thermal atomic layer deposition of iridium on the Ir(211) surface from Ir(EtCp)(chd) followed by H2O, doses: 10 Pa for 2 s then 100 Pa for 10 s, with 5 s purges, chd: 1,3-cyclohexadiene by a mean-field microkinetic model on RPBE//rev-vdW-DF2 (worse than guessing on published processes) (remark: this model missed its lab check; every site acts as a step edge in the model; the precursor already loosens a ligand as it lands; the model has no sink for the precursor's carbon, so any that stays limits growth; no growth of Ir; that may be false, as this functional puts deposition too far uphill) => net number of Ir atoms deposited per unit area per cycle at 100 °C 0.047 atoms/nm²